When SnGeO2 (P4/nmm, #129) is calculated with SCAN, the computed lowest direct band-gap energy E_dir is 1.093 eV.